Compound & Space group & System & Functional & Remark & Result \\
\hline
strontium tin telluride (SrSnTe2) & No. 123 & free holes & r2SCAN+SOC & The undoped crystal's own electrons and holes change the coefficient by 10 μV/K or more up to 10¹⁸ per cm³ at 600 K and up to 10¹⁹ at 900 K, and the second set's often at heavier doping and lower temperature too. Those values hang on the gap, and on giving electrons and holes the same relaxation time. r2SCAN usually makes a gap too narrow. HSE06 gives these bands a gap of 0.50 eV & maximum power factor divided by relaxation time at 300 K with a Seebeck coefficient magnitude of at least 100 μV/K 2.4 ×10¹⁰ W/(m K² s); maximum power factor divided by relaxation time at 600 K with a Seebeck coefficient magnitude of at least 100 μV/K 44 ×10¹⁰ W/(m K² s); maximum power factor divided by relaxation time at 900 K with a Seebeck coefficient magnitude of at least 100 μV/K 88 ×10¹⁰ W/(m K² s) \\
strontium calcium selenide (SrCa4Se5) & No. 12 & free holes & r2SCAN+SOC & - & peak τ-scaled power factor σS²/τ at 300 K 5.8 ×10¹⁰ W/(m K² s); peak τ-scaled power factor σS²/τ at 600 K 15 ×10¹⁰ W/(m K² s); peak τ-scaled power factor σS²/τ at 900 K 27 ×10¹⁰ W/(m K² s) \\
barium strontium magnesium arsenide (BaSrMgAs2) & No. 36 & free holes & HSE06+SOC & - & peak τ-scaled power factor σS²/τ at 300 K 6.0 ×10¹⁰ W/(m K² s); peak τ-scaled power factor σS²/τ at 600 K 17 ×10¹⁰ W/(m K² s); peak τ-scaled power factor σS²/τ at 900 K 27 ×10¹⁰ W/(m K² s) \\
LaAuSn intermetallic & No. 186 & free holes & r2SCAN+SOC & The undoped crystal's own electrons and holes change the coefficient by 10 μV/K or more up to 10²⁰ per cm³ at 300 K, up to 10²⁰ at 600 K and up to 10²⁰ at 900 K, and the second set's often at heavier doping and lower temperature too. Those values, of which some even have their sign reversed, hang on the overlap, and on giving electrons and holes the same relaxation time. r2SCAN can close a real gap & peak τ-scaled power factor σS²/τ at 300 K 4.4 ×10¹⁰ W/(m K² s); peak τ-scaled power factor σS²/τ at 600 K 14 ×10¹⁰ W/(m K² s); peak τ-scaled power factor σS²/τ at 900 K 23 ×10¹⁰ W/(m K² s) \\
rubidium cadmium gold sulfide (RbCdAuS2) & No. 54 & free holes & r2SCAN+SOC & - & peak τ-scaled power factor σS²/τ at 300 K 4.5 ×10¹⁰ W/(m K² s); peak τ-scaled power factor σS²/τ at 600 K 12 ×10¹⁰ W/(m K² s); peak τ-scaled power factor σS²/τ at 900 K 21 ×10¹⁰ W/(m K² s) \\
Cu2HgSiTeS3 & Cm & electrons & HSE06+SOC & - & peak τ-scaled power factor σS²/τ at 300 K 3.4 ×10¹⁰ W/(m K² s); peak τ-scaled power factor σS²/τ at 600 K 11 ×10¹⁰ W/(m K² s); peak τ-scaled power factor σS²/τ at 900 K 23 ×10¹⁰ W/(m K² s) \\
BiSiTe3 & No. 148 & free holes & HSE06+SOC & - & maximum power factor divided by relaxation time at 300 K with a Seebeck coefficient magnitude of at least 100 μV/K 4.2 ×10¹⁰ W/(m K² s) \\
strontium indium tantalum oxide (Sr2InTaO6) & No. 87 & electron carriers & r2SCAN+SOC & - & peak τ-scaled power factor σS²/τ at 300 K 6.0 ×10¹⁰ W/(m K² s); peak τ-scaled power factor σS²/τ at 600 K 15 ×10¹⁰ W/(m K² s); peak τ-scaled power factor σS²/τ at 900 K 21 ×10¹⁰ W/(m K² s) \\